Simulation summary

With r²SCAN with HSE06 band edges, we obtain for a Hf/ZnS (001) stack (remark: this method failed a lab check: a barrier's change between two contacts on one III–V crystal; this method failed a lab check: a barrier's change between two nitrides or other such compounds on Si or Ge) a Schottky barrier Φn of 1.15 eV and a Schottky barrier Φp of 2.21 eV.

Calculations on Fm-3m Au (100) on I4/m Ga2Te5 (121) with r²SCAN+rVV10 with HSE06 band edges (remark: this method failed a lab check: a barrier's change between two metals on one substrate) yield a Schottky barrier Φn of 0.738 eV and a Schottky barrier Φp of 0.758 eV.